Q: What does r2SCAN (Freysoldt) give for fourfold vacancy beside Sn in HfO2 at Δμ(O) = −3.9 eV?
A: The thermal ionisation energy of the first trapped electron is 2.25 eV, the optical trap depth of the first electron is 3.83 eV and the effective U is -0.518 eV.